Within PET-MAD-S 1.6 (machine-learned potential), Ir4Ta2ScYSb4 [Pm] ((1,1) superlattice) is found to have a bulk modulus of 133 GPa. Within BLYP, ZrCa2SiO6 [P4/mmm] ((1,1) superlattice) is found to have a calculated band gap of 3.56 eV. NiCuAg2 [Cmm2] ((2,2) superlattice) was studied in WC, where its volume equals 13.9 Å³ per atom. BaAg2ZnGe [Imm2] was studied in HSEsol, where its density of states within about 0.4 eV of the Fermi level equals 0.287 states/eV per atom. A two-dimensional (2D) nanosheet of GeP (bilayer, 0° twist, P over deeper-lying P) was studied in HISS, where its ionization energy equals 5.99 eV. Within LDA, Sr2SiGeO6 [P4/mmm] ((1,1) superlattice) is found to have an electron effective mass of 0.26 electron masses. Within SCAN, Ni3Sb [P6_3/mmc] (remark: doubtful: it includes the strain energy of another functional's geometry) is found to have a formation energy of -0.10 eV per atom. In the lab, Ni3Sb (δ, Pmmn) shows a formation enthalpy of -0.195 eV/atom. Within GGA-PBEsol, SnIr2Ge [P-3m1] ((4,4) superlattice) is found to have a volume of 17.7 Å³ per atom. Within LDA, Zr4TeSSe6 [Pm] (remark: doubtful: it includes the strain energy of another functional's geometry) is found to have a formation energy of -1.31 eV per atom. Within mBEEF, Co2NbMg [Fm-3m] is found to have a magnetic moment of 0.27 μB per atom. AlNiPdTi [F-43m] was studied in r2SCAN+rVV10, where its density of states within about 0.4 eV of the Fermi level equals 0.732 states/eV per atom. Ga2InP2Sb [Imm2] was studied in PET-MAD-S 1.6 (machine-learned potential), where its shear modulus (Hill average) equals 34.21 GPa, its Young's modulus (Hill average) equals 86.71 GPa, its highest zone-centre vibration of the computed cell equals 356.3 cm⁻¹, its Poisson's ratio (Hill average) equals 0.267, its Vickers hardness (empirical estimate) equals 5.165 GPa and its longitudinal speed of sound in a polycrystal equals 4.661 km/s. Within SevenNet-l3i5 (machine-learned potential), PtRuV2 [Pmmm] ((2,2) superlattice) is found to have a volume of 14.0 Å³ per atom. Within HSE, Pt4Fe2WMo [P4/mmm] ((1,1) superlattice) is found to have a magnetic moment of 0.90 μB per atom. Sn2Cu2Ca [C2/m] was studied in HSE, where its volume equals 21.5 Å³ per atom. Within WC, Si2SnGe [P-4m2] ((1,1) superlattice) is found to have an elastic Debye temperature of 372.0 K. Within HSE, ZnSiSbAs [C2] ((3,3) superlattice) is found to have a density of 4.926 g/cm³, a mean distance to the nearest neighbour of 2.459 Å, a lattice constant a of 8.277 Å, a lattice constant b of 11.38 Å, a lattice constant c of 13.11 Å and a β of the conventional cell of 108.2 °. Within EAM (force field), Pt2FeW [P4/mmm] is found to have a shear modulus (Hill average) of 50.06 GPa, a Young's modulus (Hill average) of 138.5 GPa, an elastic constant C11 of 312.4 GPa, an elastic constant C12 of 111.6 GPa, an elastic constant C13 of 175.9 GPa and an elastic constant C33 of 224.7 GPa. Within GGA-PBEsol, LiCoIrSi [F-43m] (1 + 1 superlattice) is found to have a formation energy of -0.58 eV per atom. Within HSE, InBiV2O8 [P2/c] (2 + 2 superlattice) is found to have a calculated band gap of 2.59 eV. CVMo [P-3m1] ((2,2) superlattice) was studied in r²SCAN, where its density of states within about 0.4 eV of the Fermi level equals 0.496 states/eV per atom. KInS2 [C2] was studied in r²SCAN, where its electron effective mass equals 0.38 electron masses. Within GGA-PBEsol, In3AuPd [P2/c] ((2,2) superlattice) is found to have a calculated band gap of 0.00 eV. LaYAl2O6 [P4/mmm] (1 + 1 superlattice) was studied in LDA (remark: doubtful), where its hole mass (harmonic mean over directions) equals 0.836 m_e.